Calculated properties

Task: estimate the r2SCAN meta-GGA result for MnSr2Te2F2 (space group P-4m2).
Answer: band gap pressure coefficient -7.0 meV/GPa, calculated volumetric deformation potential of the energy gap 0.33 eV, calculated change in the smallest direct energy gap per unit volumetric strain 0.25 eV, fractional change in magnetic moment per fractional change in volume 0.20 and B 47.1 GPa

Task: estimate the r²SCAN+U result for Fe4LuBaO7 (space group P2_1).
Answer: band gap pressure coefficient -14.4 meV/GPa, calculated volumetric deformation potential of the energy gap 1.71 eV, fractional change in magnetic moment per fractional change in volume 0.12 and B 119 GPa

Q: What does r2SCAN meta-GGA give for CaTaO2N (space group I4/mcm)?
A: The band gap pressure coefficient is 2.4 meV/GPa, the calculated volumetric deformation potential of the energy gap is -0.47 eV, the calculated change in the smallest direct energy gap per unit volumetric strain is -0.87 eV and the B is 197 GPa.

Q: What does r2SCAN meta-GGA give for Mg2ZnWN4 (space group I-42m)?
A: The band gap pressure coefficient is 16.0 meV/GPa, the calculated volumetric deformation potential of the energy gap is -2.27 eV, the calculated change in the smallest direct energy gap per unit volumetric strain is -2.35 eV and the B is 142 GPa.

Q: What does r²SCAN+U give for Fe3LaBa2O9 (space group P-3m1)?
A: The band gap pressure coefficient is 4.0 meV/GPa, the calculated volumetric deformation potential of the energy gap is -0.66 eV, the calculated change in the smallest direct energy gap per unit volumetric strain is -0.40 eV, the fractional change in magnetic moment per fractional change in volume is 0.21 and the B is 163 GPa.

Q: What does r²SCAN+rVV10 give for GaPTeSe3 (space group P1)?
A: The band gap pressure coefficient is -151 meV/GPa, the calculated volumetric deformation potential of the energy gap is 3.33 eV, the calculated change in the smallest direct energy gap per unit volumetric strain is 0.64 eV and the B is 22.1 GPa.

Task: estimate the r2SCAN meta-GGA result for O3-NaScO2 (space group R-3m).
Answer: band gap pressure coefficient 2.3 meV/GPa, calculated volumetric deformation potential of the energy gap -0.25 eV, calculated change in the smallest direct energy gap per unit volumetric strain -0.92 eV and B 111 GPa

Q: What does r²SCAN+U give for Cr3VP6O24 (space group P1)?
A: The band gap pressure coefficient is 24.8 meV/GPa, the calculated volumetric deformation potential of the energy gap is -1.54 eV, the calculated change in the smallest direct energy gap per unit volumetric strain is -1.52 eV, the fractional change in magnetic moment per fractional change in volume is 0.91 and the B is 62.4 GPa.